Simulation summary

- Bi2InSbTe3Se3 (space group Cm), sheet, 2 layers: PBE+D3(BJ) (remark: doubtful) ionization energy 5.16 eV
- NiTaSi2 (space group Pmn2_1, No. 31): DFT (PBE) unit-cell parameter a 4.083 Å, lattice constant b 5.347 Å, c-axis lattice parameter 4.920 Å, crystallographic density Dx 9.145 g cm⁻³, average nearest-neighbor distance 2.433 Å, minimum interatomic distance 2.383 Å
- (010) PdTiSi2 surface (space group P2_1/m, No. 11), 7.0 Å thick layer: DFT (PBEsol) vacuum work function 4.55 eV
- (010) InLiF4 surface (space group Pbcn, No. 60), 17.6 Å thick layer: SevenNet-0+D3(BJ) (machine-learned potential) surface energy 0.67 J m-2
- BiSbSe2Te, P substituting for Te in a sheet, 1 in 7: r2SCAN+D3(BJ)-ATM (remark: doubtful) net spin magnetization integrated over the cell 0.500 μ_B, largest single-site spin moment (m_max) 0.036 μ_B
- Ir2GaPb (space group P-6m2): DFT (PBE) volume 19.3 Å³ per atom
- (110) Ru2CrLi surface (space group Fm-3m, No. 225), 4.1 Å thick layer: DFT (PBE) (remark: doubtful) surface energy 1.99 J m-2
- RuLaSi (space group P4/nmm, No. 129), As_Si defect, substituted fraction x = 1/8: DFT (PBE) density of states N(E) averaged over approximately EF ± 0.4 eV 0.679 states/eV per atom